When the aqueous cleavage of the Mo-O bond of MoO2(OH)-OMoO2OH (a cluster model of MoO3) by H2SO4 (3 further explicit waters, etchant at 1 mol/L, its parts already together, a path on which the metal first binds the new group) is calculated with ωB97M-V/C-PCM//B3LYP-D4 (remark: this method missed its lab check; rough, as its top isn't a saddle; the metal has fewer neighbors than in many solids, so may react far more easily than its film; the metal may hold too few waters; ωB97M-V's barriers on metals are below measured ones; forms with a further bridge, which can be much lower, were left out), the activation free energy at 25 °C (largest rise from the reactants or any earlier minimum) is 73.0 kJ mol⁻¹ and the log₁₀(k_TST/s⁻¹) per bond (25 °C, [preassociated etchant] = 1 M) is 0.0. We ran ωB97M-V/C-PCM//B3LYP-D4 on the aqueous cleavage of the In-O bond of In(OH)F(H2O)-OIn(OH)2(H2O) (a cluster model of In2O3) by HCl (3 further explicit waters, etchant at 1 mol/L, its parts already together, an alternative to the lowest path found, a path on which the metal first binds the new group) (remark: this method missed its lab check; the metal has fewer neighbors than in many solids, so may react far more easily than its film; the metal may hold too few waters; ωB97M-V's barriers on metals are below measured ones; forms with a further bridge, which can be much lower, were left out) and found that its activation free energy at 25 °C (largest rise from the reactants or any earlier minimum) is 60.5 kJ mol⁻¹. We ran r2SCAN-D4/SMD//B3LYP-D4 on the cleavage of the Si–O bond by aqueous OH⁻ in the Si(OH)2F-OSi(OH)3 cluster model of SiO2 (2 further explicit waters, etchant at 1 mol/L, an alternative to the lowest path found, associative path) (remark: this method missed its lab check) and found that its activation free energy at 25 °C (largest rise from the reactants or any earlier minimum) is 42.5 kJ mol⁻¹. We ran ωB97M-V/SMD//B3LYP-D4 on H2SO4-assisted hydrolysis of the Si–O bond in the SiO2 cluster model Si(OH)2F-OSiH3 in aqueous solution (3 further explicit waters, etchant at 1 mol/L, its parts already together, associative path) (remark: this method missed its lab check) and found that its activation free energy at 25 °C (largest rise from the reactants or any earlier minimum) is 63.7 kJ mol⁻¹ and its log₁₀(k_TST/s⁻¹) per bond (25 °C, [preassociated etchant] = 1 M) is 1.6. We ran ωB97M-V/C-PCM//B3LYP-D4 on the aqueous oxidation of the Si-H bond of Si(SiH3)3-H (a cluster model of silicon) by H2O2 with HCl (3 further explicit waters, etchant at 1 mol/L, its parts already together, one-step oxidation) (remark: this method missed its lab check; probably too high, as this functional overestimates saddles with a long O-O bond) and found that its activation free energy at 25 °C (largest rise from the reactants or any earlier minimum) is 138.7 kJ mol⁻¹ and its log₁₀(k_TST/s⁻¹) per bond (25 °C, [preassociated etchant] = 1 M) is -11.5. When the aqueous cleavage of the Si-N bond of SiH(NH2)2-NHSiH3 (a cluster model of hydrogen-rich nitride or polysilazane) by F⁻ (3 further explicit waters, etchant at 1 mol/L, associative path) is calculated with DLPNO-CCSD(T)/CBS//B3LYP-D4 plus ωB97M-V/SMD solvation (remark: this method missed its lab check; ωB97M-V's Si-N barriers are far below those from measured etch rates), the activation free energy at 25 °C (largest rise from the reactants or any earlier minimum) is 74.5 kJ mol⁻¹ and the log10(k_Eyring/s⁻¹) per bond at 25 °C with 1 mol/L etchant is -0.3. When the H2O2-induced oxidation in water of the Ge–Si linkage in a GeH(SiH3)2–SiH3 cluster representing SiGe (3 further explicit waters, etchant at 1 mol/L, one-step oxidation) is calculated with ωB97M-V/C-PCM//B3LYP-D4 (remark: this method missed its lab check; ωB97M-V's barriers for Ge and SiGe are far above those from measured etch rates), the activation free energy at 25 °C (largest rise from the reactants or any earlier minimum) is 140.0 kJ mol⁻¹ and the log10(k_Eyring/s⁻¹) per bond at 25 °C with 1 mol/L etchant is -11.7. We ran ωB97M-V/C-PCM//B3LYP-D4 on the wet-etch step in which HF in water breaks the Ti-O bond of the TiO2 cluster model Ti(OH)3-OTi(OH)3 (3 further explicit waters, etchant at 1 mol/L, a path on which the metal first binds the new group) (remark: this method missed its lab check; the metal has fewer neighbors than in many solids, so may react far more easily than its film; the metal may hold too few waters; ωB97M-V's barriers on metals are below measured ones; forms with a further bridge, which can be much lower, were left out) and found that its activation free energy at 25 °C (largest rise from the reactants or any earlier minimum) is 59.4 kJ mol⁻¹ and its log10(k_Eyring/s⁻¹) per bond at 25 °C with 1 mol/L etchant is 2.4. When the aqueous reaction Si(NHSiH3)(NH2)2-NHSiH3 + F⁻ (Si–N cleavage, SiN_x cluster model) (3 further explicit waters, etchant at 1 mol/L, associative path) is calculated with PBE0-D3(BJ)/SMD//B3LYP-D4 (remark: this method missed its lab check; ωB97M-V's Si-N barriers are far below those from measured etch rates), the activation free energy at 25 °C (largest rise from the reactants or any earlier minimum) is 83.0 kJ mol⁻¹ and the log10(k_Eyring/s⁻¹) per bond at 25 °C with 1 mol/L etchant is -1.8. When the aqueous cleavage of the Ge-Ge bond of Ge(OGeH3)3-GeH3 (a cluster model of germanium under its native oxide) by OH⁻ (3 further explicit waters, etchant at 1 mol/L, associative path) is calculated with ωB97M-V/SMD//B3LYP-D4 (remark: this method missed its lab check; ωB97M-V's barriers for Ge and SiGe are far above those from measured etch rates), the activation free energy at 25 °C (largest rise from the reactants or any earlier minimum) is 75.0 kJ mol⁻¹, the log10(k_Eyring/s⁻¹) per bond at 25 °C with 1 mol/L etchant is -0.3 and the log_10 of the second-order transition-state theory rate constant per bond in M⁻¹ s⁻¹ (25 °C, dilute limit) is -0.3. When the cleavage of the Ge–Si bond by aqueous OH⁻ in the GeH2(SiH3)-SiH3 cluster model of SiGe (3 further explicit waters, etchant at 1 mol/L, direct path with no adduct) is calculated with ωB97M-V/SMD//B3LYP-D4 (remark: this method missed its lab check; ωB97M-V's barriers for Ge and SiGe are far above those from measured etch rates), the activation free energy at 25 °C (largest rise from the reactants or any earlier minimum) is 121.0 kJ mol⁻¹, the log10(k_Eyring/s⁻¹) per bond at 25 °C with 1 mol/L etchant is -8.4 and the log_10 of the second-order transition-state theory rate constant per bond in M⁻¹ s⁻¹ (25 °C, dilute limit) is -8.4. We ran r2SCAN-D4/SMD//B3LYP-D4 on F⁻-induced Ge–O bond scission in the GeO2 model cluster GeCl(OH)2-OGeH3 in water (3 further explicit waters, etchant at 1 mol/L, associative path) (remark: this method missed its lab check) and found that its activation free energy at 25 °C (largest rise from the reactants or any earlier minimum) is 47.5 kJ mol⁻¹ and its log10(k_Eyring/s⁻¹) per bond at 25 °C with 1 mol/L etchant is 4.5. When the aqueous cleavage of the Si-C bond of Si(OH)3-C≡CH (a cluster model of a low-k film, as made or after a plasma) by F⁻ (3 further explicit waters, etchant at 1 mol/L, an alternative to the lowest path found, associative path) is calculated with r2SCAN-D4/SMD//B3LYP-D4 (remark: this method missed its lab check), the activation free energy at 25 °C (largest rise from the reactants or any earlier minimum) is 54.4 kJ mol⁻¹. We ran r2SCAN-D4/SMD//B3LYP-D4 on the aqueous oxidation of the Ge-H bond of Ge(OH)3-H by HO2⁻ (3 further explicit waters, etchant at 1 mol/L, multistep oxidation) (remark: this method missed its lab check; ωB97M-V's barriers for Ge and SiGe are far above those from measured etch rates) and found that its activation free energy at 25 °C (largest rise from the reactants or any earlier minimum) is 52.0 kJ mol⁻¹ and its log10(k_Eyring/s⁻¹) per bond at 25 °C with 1 mol/L etchant is 3.7. We ran PBE0-D3(BJ)/SMD//B3LYP-D4 on Si–O bond cleavage in Si(OSiH3)2(OH)-OSiH3 (a cluster model of SiO2) by aqueous NH2OH attacking through its O atom (3 further explicit waters, etchant at 1 mol/L, an alternative to the lowest path found, associative path) (remark: this method missed its lab check) and found that its activation free energy at 25 °C (largest rise from the reactants or any earlier minimum) is 87.4 kJ mol⁻¹. When the aqueous cleavage of the In-O bond of In(OH)2(H2O)-OSn(OH)3 (a cluster model of an oxide of In, Ga, Zn or Sn, such as IGZO or ITO) by oxalic acid (3 further explicit waters, etchant at 1 mol/L, a path on which the metal first binds the new group) is calculated with PBE0-D3(BJ)/SMD//B3LYP-D4 (remark: this method missed its lab check; the metal has fewer neighbors than in many solids, so may react far more easily than its film; the metal may hold too few waters; ωB97M-V's barriers on metals are below measured ones; forms with a further bridge, which can be much lower, were left out), the activation free energy at 25 °C (largest rise from the reactants or any earlier minimum) is 48.4 kJ mol⁻¹ and the log10(k_Eyring/s⁻¹) per bond at 25 °C with 1 mol/L etchant is 4.3. We ran DLPNO-CCSD(T)/CBS//B3LYP-D4 plus ωB97M-V/SMD solvation on the aqueous cleavage of the Si-O bond of Si(OH)F2-OSiH3 (a cluster model of SiO2) by NH2O⁻ (3 further explicit waters, etchant at 1 mol/L, an alternative to the lowest path found, associative path) (remark: this method missed its lab check) and found that its activation free energy at 25 °C (largest rise from the reactants or any earlier minimum) is 96.2 kJ mol⁻¹. We ran LC-ωPBE-D3(BJ)/SMD//B3LYP-D4 on the aqueous oxidation of the Ge-Ge bond of Ge(GeH3)(OH)2-GeH3 (a cluster model of germanium) by ClO⁻ (3 further explicit waters, etchant at 1 mol/L, multistep oxidation) (remark: this method missed its lab check; ωB97M-V's barriers for Ge and SiGe are far above those from measured etch rates) and found that its activation free energy at 25 °C (largest rise from the reactants or any earlier minimum) is 113.5 kJ mol⁻¹ and its log10(k_Eyring/s⁻¹) per bond at 25 °C with 1 mol/L etchant is -7.1. When the aqueous Ge(SiH3)(OH)2-SiH3 + HF + H3O⁺ reaction (Ge–Si cleavage, SiGe cluster model) (3 further explicit waters, etchant at 1 mol/L, its parts already together, associative path) is calculated with ωB97M-V/C-PCM//B3LYP-D4 (remark: this method missed its lab check; ωB97M-V's barriers for Ge and SiGe are far above those from measured etch rates), the activation free energy at 25 °C (largest rise from the reactants or any earlier minimum) is 185.8 kJ mol⁻¹ and the log₁₀(k_TST/s⁻¹) per bond (25 °C, [preassociated etchant] = 1 M) is -19.8. We ran ωB97M-V/SMD//B3LYP-D4 on the Ge–Si bond-breaking step in the wet etching of SiGe (modeled by the GeH2(SiH3)-SiH3 cluster) by aqueous HF with HCl (3 further explicit waters, etchant at 1 mol/L, its parts already together, an alternative to the lowest path found, dissociative path) (remark: this method missed its lab check; rough, as a constrained structure stands in for a saddle; ωB97M-V's barriers for Ge and SiGe are far above those from measured etch rates) and found that its activation free energy at 25 °C (largest rise from the reactants or any earlier minimum) is 173.4 kJ mol⁻¹. We ran PBE0-D3(BJ)/SMD//B3LYP-D4 on the aqueous cleavage of the Hf-N bond of Hf(NH2)3-NHHf(NH2)3 (a cluster model of a nitrogen-rich nitride of Hf) by HF2⁻ (3 further explicit waters, etchant at 1 mol/L, a path on which the metal first binds the new group) (remark: this method missed its lab check; the metal has fewer neighbors than in many solids, so may react far more easily than its film; the metal may hold too few waters; ωB97M-V's barriers on metals are below measured ones; forms with a further bridge, which can be much lower, were left out) and found that its activation free energy at 25 °C (largest rise from the reactants or any earlier minimum) is 48.8 kJ mol⁻¹ and its log10(k_Eyring/s⁻¹) per bond at 25 °C with 1 mol/L etchant is 4.2. We ran LC-ωPBE-D3(BJ)/SMD//B3LYP-D4 on the aqueous cleavage of the Si-N bond of Si(OPO(OH)2)(OH)2-NHSiH3 (a cluster model of nitride in phosphoric acid) by HF2⁻ (3 further explicit waters, etchant at 1 mol/L, an alternative to the lowest path found, associative path) (remark: this method missed its lab check; ωB97M-V's Si-N barriers are far below those from measured etch rates) and found that its activation free energy at 25 °C (largest rise from the reactants or any earlier minimum) is 31.1 kJ mol⁻¹. When the rupture of the silicon–chlorine bond in Si(OSiH3)2(OH)-Cl (a molecular model of SiO2 with residual chlorine) by the HF2⁻ ion in aqueous medium (3 further explicit waters, etchant at 1 mol/L, an alternative to the lowest path found, associative path) is calculated with LC-ωPBE-D3(BJ)/SMD//B3LYP-D4 (remark: this method missed its lab check), the activation free energy at 25 °C (largest rise from the reactants or any earlier minimum) is 46.1 kJ mol⁻¹. We ran ωB97M-V/C-PCM//B3LYP-D4 on the aqueous cleavage of the Si-C bond of Si(OH)3-C≡CH (a cluster model of a low-k film, as made or after a plasma) by acid hydrolysis with H3O⁺ (3 further explicit waters, etchant at 1 mol/L, an alternative to the lowest path found, associative path) (remark: this method missed its lab check; probably too high, as the hydronium must stay beside the bond) and found that its activation free energy at 25 °C (largest rise from the reactants or any earlier minimum) is 154.4 kJ mol⁻¹.